First-principles data

Crystal; Symmetry; Functional; Theoretical band gap [eV]; experimental value
PtSO4; #49; HSE06 hybrid DFT; 3.1; -
Tl2BaTe2; #166; HSE06 hybrid DFT; 1.8; -
ordered Sb2Se0.75S2.25; #2; HSE06+D3; 1.6; -
Ti3CdB5; P-3m1; r2SCAN meta-GGA; 0.0; -
CsRaBiTeO6; #129; r2SCAN meta-GGA; 2.1; -
ordered Ba1.5Ca0.5AsF; #2; HSE06+D3; 2.3; -
Zn2AlAsSe2; #21; G0W0 with spin-orbit coupling; 2.5; -
As2S7; Imm2; r2SCAN+rVV10; 1.7; -
Pd4Pb; #87; r2SCAN meta-GGA; 0.0; -
Cu5Sc3In2O10; C2221; DD-r2SCANH with spin-orbit coupling; 3.5; -
Al2WO6; #62; DD-r2SCANH with spin-orbit coupling; 5.0; -
Se3O4; #152; r2SCAN+rVV10; 1.6; -
SrPdO3; #63; HSE06 hybrid DFT; 2.1; -
LiCu4Mg10In5Te20; I-4; HSE06 hybrid DFT; 2.0; -
Cs2KCu44Ag6; #164; r2SCAN meta-GGA; 0.0; -
ZrNiSb; #62; r2SCAN meta-GGA; 0.0; -
CdSb2; #98; r2SCAN+rVV10; 0.2; -
Mn3Co8Si5; #221; r2SCAN meta-GGA; 0.0; -
Y2O3; R-3c; DFT (PBEsol); 4.4; Y2O3 (Ia-3): band gap = 5.6 eV (approximate)
TlY16BiNi14O56; #12; r2SCAN+U; 0.6; -
Al4GeSb2Te; #121; HSE06 hybrid DFT; 1.6; -
Zn2NiAl2F14; P-3; HSE06 hybrid DFT; 3.3; -
BiAl(BO3)2; #5; DD-RSH-CAM with spin-orbit coupling; 6.9; -
ScNi6Si4; #187; r2SCAN meta-GGA; 0.0; -